{"compound": "Pb4Zn2SeTe5", "space_group": "Pm", "system": "-0.5% [100] uniaxial strain", "method": "PBE", "ΔE vs. the undeformed cell [meV per atom]": 0.072, "tension-positive uniaxial stress [GPa]": -0.090}
{"compound": "CoRuSi2", "space_group": "P4mm", "system": "under 12 GPa", "method": "r2SCAN", "density of states N(E) averaged over approximately EF ± 0.2 eV [states/eV per atom]": 0.501, "Fermi-surface average of vF [10⁵ m/s]": 3.216}
{"compound": "Pb5STe4", "space_group": "I4/mmm", "method": "HSE06", "computed Eg^dir [eV]": 0.707}
{"compound": "Cu2Cd3Sn3O8", "space_group": "P4mm", "method": "r2SCAN+D3(BJ)", "magnetic moment per atom [μB per atom]": 0.02}
{"compound": "Ga2PN", "space_group": "Ima2", "system": "Ima2 order", "method": "LDA", "volume per atom [A^3/atom]": 15.3}
{"compound": "MoSe2", "system": "nanosheet, cell parameters taken from NbSe2", "method": "PBE", "E_vac − E_CBM [eV]": 4.38}
{"compound": "rutile MoO2", "space_group": "P42/mnm", "method": "PBEsol", "lowest optical phonon frequency at Γ (imaginary shown as negative) [cm⁻¹]": 146.2}
{"compound": "Mo3Ru5", "space_group": "Pmm2", "system": "-1.5% equibiaxial strain in (001)", "method": "r2SCAN", "volume per atom [A^3/atom]": 14.1}
{"compound": "CrTe2", "system": "sheet, +2% uniaxial strain in its plane, at right angles to a shortest lattice vector", "method": "PBEsol", "average nearest-neighbor distance ⟨dNN⟩ [angstrom]": 2.668, "separation of the outermost nuclei along the surface normal [angstrom]": 3.292, "minimum distance from Cr to its nearest neighbors [angstrom]": 2.668, "d_max from Cr to its first coordination shell [angstrom]": 2.684, "in-plane lateral strain [%]": -1.071}
{"compound": "zincblende BeSe", "space_group": "F-43m", "observed": "a = 5.139 Å (sphalerite, 298 K), density 4.315 g/cm³ (sphalerite)", "method": "PBEsol", "cell parameter a [angstrom]": 5.135, "density ρ [g/cm³]": 4.317, "average nearest-neighbor distance ⟨dNN⟩ [angstrom]": 2.223, "minimum distance from Be to its nearest neighbors [angstrom]": 2.223, "d_max from Be to its first coordination shell [angstrom]": 2.223}
{"compound": "Al3PAs2", "space_group": "Cc", "method": "WC", "hole effective mass mh* harmonically averaged over directions [m0]": 0.271, "total energy with respect to the Imm2-ordered phase [meV per atom]": -0.460}
{"compound": "half-Heusler TiCoSb", "space_group": "F-43m", "system": "at 2 GPa", "method": "rev-vdW-DF2", "lowest optical phonon frequency at Γ (imaginary shown as negative) [cm⁻¹]": 235.3}